DFT results

We ran DD-PBE0 on r2SCAN+rVV10 geometries on Sr₃Ti₂O₇ in the Ruddlesden-Popper structure (film orientation: (001), biaxial strain: +1%, SG: I4/mmm) (remark: not checked against measurements) and found that its calculated band gap is 3.54 eV.
We ran LDA on antipolar orthorhombic (Pbca) ZrO₂ doped with 6.25 cat.% Y, charge-compensated by oxygen vacancies on 1.56% of the O sites (lattice-matched to the polar phase's (001) plane under -1% biaxial strain, own minimum-energy orientation, cation disorder from a single Zr₃₀Y₂O₆₃ SQS) (remark: not checked against measurements) and found that its calculated band gap (counting any defect levels) is 3.37 eV.
When Si-substituted tetragonal HfO₂ (P42/nmc) with a dopant cation fraction of 12.5% and dopant clustering on neighboring sites (fully relaxed Hf₂₈Si₄O₆₄ supercell) is calculated with LDA (remark: not checked against measurements; the tetragonal cell is distorted, and is tetragonal only on average), the calculated band gap (counting any defect levels) is 3.98 eV.
We ran HSE06 on r2SCAN+rVV10 geometries on Lu-doped m-Hf₀.₅Zr₀.₅O₂ (P21/c), 6.25 cat% Lu, with 1.56% compensating O vacancies (lattice-matched to the polar phase's (001) plane under -2% biaxial strain, own minimum-energy orientation, cation disorder from a single Hf₁₅Zr₁₅Lu₂O₆₃ SQS) (remark: not checked against measurements) and found that its calculated band gap (counting any defect levels) is 5.08 eV.
We ran HSE06 on wurtzite AlN doped with 33.3% Gd on the cation sites (σ = 0, single SQS configuration, Al₃₂Gd₁₆N₄₈) (remark: this method missed its lab check; 4f levels left out) and found that its calculated band gap (counting any defect levels) is 3.69 eV.
We ran r2SCAN+rVV10 on 12.5 cat% Y-doped polar orthorhombic ZrO₂ (Pca21) with charge-compensating vacancies on 3.12% of the oxygen sites and dopants sequentially filling neighboring cation layers perpendicular to the c axis (fully relaxed Zr₂₈Y₄O₆₂ supercell) (remark: not checked against measurements; the polar phase is strongly distorted) and found that its calculated band gap (counting any defect levels) is 4.08 eV.
We ran HSE06 on r2SCAN+rVV10 geometries on the rutile phase of TiO₂ ((100) film strained 50% of the way to the lattice of MoO2, space group Pnnm) (remark: not checked against measurements) and found that its calculated band gap is 3.50 eV.
When ZB GaN containing 25% dysprosium (cation basis) (σ = 0, single SQS configuration, Ga₃₆Dy₁₂N₄₈) is calculated with HSE06 on r2SCAN+rVV10 geometries (remark: this method missed its lab check; 4f levels left out), the calculated band gap (counting any defect levels) is 2.93 eV.
We ran HSE06 on r2SCAN+rVV10 geometries on the antipolar Pbca phase of Hf₀.₅Zr₀.₅O₂ with 12.5% cation-site La and 6.25% anion-site F substitution (σ = 0, single SQS configuration, Hf₁₄Zr₁₄La₄O₆₀F₄) (remark: not checked against measurements) and found that its calculated band gap (counting any defect levels) is 5.49 eV.
When wurtzite GaN alloyed with Mg and Si at 8.33% and 8.33% of the cation sites, respectively (σ = 0, single SQS configuration, Ga₄₀Mg₄Si₄N₄₈) is calculated with HSE06 (remark: this method missed its lab check), the calculated band gap (counting any defect levels) is 3.12 eV.
When La-doped layered hexagonal Al₀.₈₃Sc₀.₁₇N (4.17% of cation sites, layers held flat) (σ = 0, single SQS configuration, Al₃₈Sc₈La₂N₄₈) is calculated with HSE06 on r2SCAN+rVV10 geometries (remark: this method missed its lab check), the calculated band gap (counting any defect levels) is 3.47 eV.
We ran r2SCAN+rVV10 on tetragonal ZrO₂:Ti (P42/nmc, Ti at 18.8% of cations) (σ = 0, single SQS configuration, Zr₂₆Ti₆O₆₄) (remark: not checked against measurements; the tetragonal cell is distorted, and is tetragonal only on average) and found that its calculated band gap (counting any defect levels) is 3.42 eV.
We ran HSE06 on r2SCAN+rVV10 geometries on cubic (B1) GaN with 8.33% cation-site Be and 8.33% anion-site O substitution (σ = 0, single SQS configuration, Ga₄₄Be₄N₄₄O₄) (remark: this method missed its lab check) and found that its calculated band gap (counting any defect levels) is 2.21 eV.
We ran PBEsol on La-doped, O-deficient tetragonal ZrO₂ (P42/nmc) with La on 6.25% of cation sites and compensating vacancies on 1.56% of O sites (lattice-matched to the polar phase's (111) plane under 0% biaxial strain, own minimum-energy orientation, cation disorder from a single Zr₃₀La₂O₆₃ SQS) (remark: not checked against measurements) and found that its calculated band gap (counting any defect levels) is 3.89 eV.
We ran LDA on Be-doped, O-deficient tetragonal Hf₀.₅Zr₀.₅O₂ (P42/nmc) with Be on 3.12% of cation sites and compensating vacancies on 1.56% of O sites (lattice-matched to the polar phase's (111) plane under 0% biaxial strain, own minimum-energy orientation, cation disorder from a single Zr₁₆Hf₁₅BeO₆₃ SQS) (remark: not checked against measurements) and found that its calculated band gap (counting any defect levels) is 4.04 eV.
When polar orthorhombic (Pca21) ZrO₂ with Ca on 3.12% of the cation sites and compensating vacancies on 1.56% of the O sites (lattice-matched to the polar phase's (001) plane under 0% biaxial strain, own minimum-energy orientation, cation disorder from a single Zr₃₁CaO₆₃ SQS) is calculated with LDA (remark: not checked against measurements), the calculated band gap (counting any defect levels) is 3.46 eV.